Computed values

1. zinc-blende GaAs, V_Ga-Si_As, charge -1, spin 1/2, about Cs symmetry, nucleus: As with 4 Ga at 2.45 to 2.47 Å, 3.99 Å from the atom with the most spin, mean of 2 alike: r2SCAN on HSE06 geometries (remark: this charge is never the stable one; the isotropic part lacks core polarization; in a test radical the isotropic part was over 25% off the all-electron value) isotropic hyperfine coupling to arsenic-75 42.9 MHz, ⁷⁵As anisotropic hyperfine constant b (A∥ = a + 2b) 17.3 MHz